First-principles data

Q: What does HSE06 hybrid DFT give for MgNi₂Ga [P4/mmm, #123] (remark: doubtful: it includes the strain energy of another functional's geometry)?
A: The E_f is -0.35 eV/atom.

Q: What does HSE06 hybrid DFT give for Gd substituting for Pb in rock-salt PbSe [Fm-3m] (1 in 16)?
A: The calculated largest eigenvalue gap in the neighborhood of the Fermi level is 0.767 eV and the calculated energy of the lowest unoccupied state relative to the highest occupied state is 0.000 eV.
Measurements on undoped PbSe (cubic, Fm-3m) find a band gap of 0.28 eV (298 K).

Q: What does BEEF-vdW give for a Ca₃PdIn₃Sn₂(101̄0) slab [P6̄2m, #189] (film thickness 19.6 Å)?
A: The calculated VBM–CBM gap is 0.00 eV.

Q: What does r2SCAN meta-GGA give for HfRhNiSn [F4̄3m, #216]?
A: The length of lattice vector a is 6.360 Å, the mass per unit volume is 11.85 g/cm3, the mean NN distance is 2.754 Å and the smallest interatomic separation is 2.754 Å.

Q: What does r2SCAN meta-GGA give for Mg₄Ta₃TiN₈ [R3̄m, #166]?
A: The length of lattice vector a is 6.082 Å and the c-axis lattice parameter is 15.35 Å.

Q: What does PET-OMAD-S (machine-learned potential) give for In₃Bi₃S₈ [R3̄m, #166] (remark: doubtful: it relaxed to a cell whose proportions differ from the given one's by over 8%)?
A: The cell volume per atom is 25.4 Å3/atom.

Q: What does DFT-LDA give for the (11-20) surface of BaCaS2 [P63/mmc] (4.2 Å film)?
A: The E_vac − E_VBM is 3.94 eV.

Q: What does PBEsol+D3 give for a LaPbO₂Cl(001) slab [P2₁/m, #11] (film thickness 15.8 Å)?
A: The E_vac − E_VBM is 4.98 eV.

Q: What does r2SCAN meta-GGA give for Co2AgAl4 [R-3m]?
A: The electronic DOS in a window of about ±0.4 eV centered on the Fermi energy is 0.453 states/eV per atom, the spin polarization ratio near the Fermi energy is -32.20 % and the largest single-site spin moment (m_max) is 1.044 Bohr magnetons.

Q: What does HSEsol give for a CrZrTaC₃(010) slab [Imm2, #44] (film thickness 6.7 Å) (remark: doubtful: it includes the strain energy of another functional's geometry)?
A: The γ_surf is 1.90 J m-2.

Q: What does r2SCAN meta-GGA give for Li₃Ta₂NbCo₃Al₃ [Imm2, #44] (remark: doubtful)?
A: The direction-averaged hole mass m_h (harmonic mean) is 0.436 m₀.

Task: estimate the DFT (PBEsol) result for Al substituting for Cd in BeCdSi2As4 [I-4] (1 in 4).
Answer: energy of substitution 0.10 eV

Q: What does HSE06 hybrid DFT give for the (11-20) surface of CoAl [P3m1] (4.0 Å film)?
A: The calculated VBM–CBM gap is 0.00 eV.
Experimentally, bulk CoAl (Pm-3m) has a band gap of 0 eV (metallic, no gap).

Q: What does HSE06 hybrid DFT give for ordered MgGeSb₁.₅As₀.₅ [C2, #5]?
A: The mass per unit volume is 4.464 g/cm3, the mean NN distance is 2.570 Å, the length of lattice vector a is 13.34 Å, the b-axis length is 6.340 Å, the c-axis lattice parameter is 6.265 Å and the conventional-cell β is 117.1 deg.

Q: What does DFT (PBEsol) give for a Sc₄AsTe₄(010) slab [C2/m, #12] (film thickness 6.0 Å)?
A: The γ_surf is 0.90 J m-2.

Task: estimate the DFT-LDA result for a Pb substitutional on Hg in HgO (mercuric oxide) [P3₂21, #154] (site fraction 1/12) (remark: doubtful: it includes the strain energy of another functional's geometry).
Answer: energy of substitution -1.46 eV

Task: estimate the r2SCAN meta-GGA result for a Zn substitutional on Cu in Pd₇Cu [Fm3̄m, #225] (site fraction 1/4) (remark: doubtful).
Answer: electronic DOS in a window of about ±0.4 eV centered on the Fermi energy 1.268 states/eV per atom

Task: estimate the r2SCAN meta-GGA result for In₈PoS₇Se₄ [P1, #1] (long dopant–dopant distance).
Answer: pair binding energy (negative = bound) -0.050 eV

Task: estimate the r2SCAN+SOC result for La₂Cu₃Ga [Fmmm, #69].
Answer: electronic DOS in a window of about ±0.4 eV centered on the Fermi energy 0.777 states/eV per atom

Task: estimate the SOGGA result for a SrAu₃Sn₃(001) slab [Pmmn, #59] (film thickness 9.5 Å) (remark: doubtful).
Answer: electronic DOS in a window of about ±0.2 eV centered on the Fermi energy 0.319 states/eV per atom

Q: What does r2SCAN meta-GGA give for a N substitutional on C in TiSiC₂ [P4̄m2, #115] (site fraction 1/16) (remark: doubtful)?
A: The total spin moment m_s of the cell is 0.244 Bohr magnetons and the largest single-site spin moment (m_max) is 0.027 Bohr magnetons.

Q: What does r2SCAN meta-GGA give for neutral As on the Sb site in ordered ScAs₀.₅Sb₀.₅ [P6₃/mmc, #194] (32-atom host supercell) (remark: doubtful)?
A: The electronic DOS in a window of about ±0.4 eV centered on the Fermi energy is 0.191 states/eV per atom.

Q: What does MACE-MPA-0 (machine-learned potential) give for the (001) surface of V2Pd3 [Cmcm] (4.3 Å film)?
A: The γ_surf is 1.59 J m-2.

Q: What does WC give for the (001) surface of SrPtH4 [Immm] (3.5 Å film)?
A: The calculated VBM–CBM gap is 1.64 eV.

Q: What does HSE06 hybrid DFT give for a Mn₂CrGeN(100) slab [I4/mcm, #140] (film thickness 7.8 Å) (remark: doubtful: it includes the strain energy of another functional's geometry)?
A: The γ_surf is 0.73 J m-2.

Task: estimate the PET-OMat-S+D3(BJ) (machine-learned potential) result for a Ge substitutional on N (6-fold site) in wurtsalt ZnZrN₂ [P3m1, #156] (site fraction 1/18).
Answer: energy of substitution 4.04 eV

Q: What does HSE06 hybrid DFT give for a Ti₂Al(101̄0) slab [P6₃/mmc, #194] (film thickness 7.8 Å)?
A: The electronic DOS in a window of about ±0.2 eV centered on the Fermi energy is 0.838 states/eV per atom.

Task: estimate the optB88-vdW result for a neutral vacant Sb site (4-fold site) in Sr₂Ir₄SnSb₃ [P4̄m2, #115] (30-atom host supercell).
Answer: electronic DOS in a window of about ±0.4 eV centered on the Fermi energy 0.633 states/eV per atom

Task: estimate the rev-vdW-DF2 result for a La₃RhAl₃Sn₂(101̄0) slab [P6̄2m, #189] (film thickness 6.4 Å).
Answer: electronic DOS in a window of about ±0.2 eV centered on the Fermi energy 0.854 states/eV per atom

Task: estimate the DFT (PBEsol) result for the (11-20) surface of Mg2LaZn2Sn2 [R-3m] (7.0 Å film).
Answer: work function φ 3.77 eV

Task: estimate the DFT (PBEsol) result for Tl substituting for In in Ca2Au3InGa4 [P-4m2] (1 in 4).
Answer: energy of substitution 0.55 eV

Q: What does r2SCANh give for Pb8Sn2Se5Te5 [P1]?
A: The calculated largest eigenvalue gap in the neighborhood of the Fermi level is 0.861 eV and the calculated energy of the lowest unoccupied state relative to the highest occupied state is 0.861 eV.